Simulation summary

Formula; Symmetry; Case; Method; Surface energy [J/m2]
SrLaInO₄; Pmc2₁; (111)-oriented surface; r2SCAN meta-GGA; 0.89